| Formula | Space group | Case | Method | Remark | Result |
|---|---|---|---|---|---|
| gaseous FeCl2(CO)3 | - | name: tricarbonyldichloroiron | ωB97M-V without VV10//ωB97X-D3(BJ) | not checked against measurements; a ground state's spin is unsure | electronic contribution to the mean static polarizability 14.6 Å3 |
| α-cristobalite SiO2(101) with 4.9 single silanols per nm² | - | reaction O-HfCl2(OH)* + H2O → O-HfCl(OH)2* + HCl (co-reactant's ligand exchange; following O-H* + HfCl4 → O-HfCl3* + HCl and then O-HfCl3* + H2O → O-HfCl2(OH)* + HCl; the grafted Hf is bonded to one O and one OH of the surface), 1.63 nm² cell | r²SCAN+rVV10 | - | qB(reacting Hf, TS) 2.68 e; qB(reacting Cl, TS) -0.55 e; qB(reacting O, TS) -1.25 e; qB(reacting H, TS) 0.48 e |
| amorphous In-Zn oxide (In:Zn = 5:1) | - | O atom (bonded to 3 In at 2.06 to 2.26 Å), defect-free, quenched sample 1 | HSE06 on r²SCAN geometries | such values missed their lab check; a learned potential made the glass | NQCC C_Q for ¹⁷O 3.55 MHz |
| indium zinc oxide (amorphous, 2 In per 1 Zn) | - | O atom (bonded to 4 In; 3.80 Å from the defect) at interstitial H (charge -1; as a hydroxyl; nearest metals In at 2.5 Å, In at 2.8 Å, In at 2.8 Å, In at 3.1 Å and In at 3.4 Å) | DFT-r2SCAN | not checked against measurements; a learned potential made the glass; metals trap two of the electrons, and in HSE06 such forms are almost never as stable as charge +1; includes a lasting rearrangement of the glass; without the cell's charged background, about 0.2 eV higher per unit of positive charge; with the core hole its sign may differ | initial-state ΔBE(O 1s) vs. the O mean in the defect-free film 0.03 eV; initial-state O 1s core-level binding energy shift relative to the same atom in the defect-free structure -0.03 eV |
| RuCl4 + BH3 → RuHCl3 + BH2Cl (gas-phase ligand exchange) | - | - | ωB97M-V//ωB97X-D3(BJ) | - | ratio of the Eckart tunneling-corrected to the uncorrected rate constant for the highest TS at 100 °C 1; ratio of the Eckart tunneling-corrected to the uncorrected rate constant for the highest TS at 200 °C 1; ratio of the Eckart tunneling-corrected to the uncorrected rate constant for the highest TS at 300 °C 1; ratio of the Eckart tunneling-corrected to the uncorrected rate constant for the highest TS at 400 °C 1 |
| the gas-phase reaction Zr(OMe)4 + HF → ZrF(OMe)3 + MeOH | - | - | ωB97M(2)//PBE0-D3(BJ) | not checked against measurements | ΔH_rxn at 298 K -47.5 kJ/mol |
| clean Ru(0001) | - | MoCl5 adsorbed, simulation cell cross-section 1.01 nm² | r²SCAN+rVV10 | - | closest Mo···Ru contact, Mo of the molecule to Ru of the surface 2.47 Å; closest Cl···Ru contact, Cl of the molecule to Ru of the surface 2.39 Å; Δd_max(Mo–Cl)/d0 upon adsorption 16 %; net Bader charge on the adsorbed molecule -1.02 e |
| diamond cubic Si | Fd-3m | interstitial Au, charge 0, spin 1/2, about Td symmetry, nucleus: Si with 4 Si at 2.36 Å, 4.7 Å from the atom with the most spin, mean of 4 alike | r²SCAN on HSE06 geometries | this charge is never the stable one; probably depends on the cell's size; the isotropic part lacks core polarization | ²⁹Si isotropic hf coupling (Axx + Ayy + Azz)/3 -20.7 MHz; ²⁹Si anisotropic hyperfine parameter b (with A∥ = a + 2b) -0.37 MHz |
| gaseous HfH2(SH) | - | name: dihydrido(sulfanyl)hafnium | ωB97M-V//ωB97X-D3(BJ) | not checked against measurements | AIE 7.12 eV |
| clean a-InGaZnO4 slab | - | surface Ga atom (bonded to 3 O, and to N of the adsorbate; 1.9 Å below the adsorbate-free surface's top heavy atom) beside reacted ZrCp(NMe2)3 (split into C9H17N2Zr (on O and Zn) and C2H6N (on Ga)), adsorbate coverage of 0.86 per nm² | r²SCAN on r²SCAN+rVV10 geometries | one small patch, and a learned potential made the glass; other products may be lower | ground-state q_Bader(Ga) 1.80 e; net Bader charge of the core-ionized gallium atom, core-hole charge included 2.17 e |
| [Cr(NH3)2(H2O)4]3+ = [Cr(NH3)2(OH)(H2O)3]2+ + H+ (aqueous) | - | - | PBE0-D3(BJ)/SMD//B3LYP-D4 with no outer waters and a literature proton hydration energy | the same calculation in ωB97M-V/SMD missed its lab check; the method's mean absolute error on like measurements is 4.1 log units | negative base-10 logarithm of the acid dissociation constant at 25 °C -1.5 |
| restructured clean m-HfO2(001) after substituting 2 F for each of 2.8 O atoms per nm² | - | 1.05 nm^2 surface supercell | r²SCAN+rVV10 | from a provisional projection | initial mean ICOHP of intact Hf–O backbonds, surface Hf later bonded to 2 added F -5.08 eV; bond-averaged ICOHP for intact back bonds from surface Hf with 2 added F to neighboring O, after modification -5.18 eV |
| clean MgO(100) | - | F atom (bonded to W; one of 2 alike) of intact adsorbed WF6, adsorbate coverage of 0.71 per nm² | PBEsol ΔSCF on r²SCAN+rVV10 geometries | its lab check passed, but had no case like this; a bond of the surface opens; less sure, as electrons probably drifted into a level that the hole pulls down | F 1s BE (vs. E_vac of the adsorbate-free surface, one-point calibration to experiment) 689.70 eV |
| bare W(110) | - | inhibitor layer of diethyl sulfide (bound by Et2S → C2H5S* + C2H5*), 1.48 nm² cell, 0.7 molecules per nm² | r²SCAN+rVV10 | - | mean S–W bond distance between adsorbate and surface 2.43 Å; Bader charge of the largest adsorbed moiety of a molecule, averaged over the molecules -0.63 e; shift in the slab cell's dipole moment on inhibitor coverage, relative to the uninhibited surface (positive end towards vacuum counted as positive) 0.85 e Å |
| Mo3Al | Pm-3n | free-standing 0.75 nm thick (111) film, 11 atomic layers, both faces Al-terminated, 300 K, current along [10-1] | DFT-r2SCAN | not checked against measurements; very sensitive to the Fermi level | G_ball/W (ΔEF = -0.2 eV) 2.63 G₀/nm; G_ball/W (ΔEF = -0.1 eV) 2.35 G₀/nm; G_ball/W (ΔEF = +0.1 eV) 3.04 G₀/nm; G_ball/W (ΔEF = +0.2 eV) 2.70 G₀/nm |
| reaction SiH3SiH2* → SiH3* + SiH2* on Mo/Si-terminated tetragonal MoSi2(110) | - | - | rev-vdW-DF2 | this method missed its lab check; an adsorbate has partly split | activation energy from the adsorbed reactant 0.52 eV |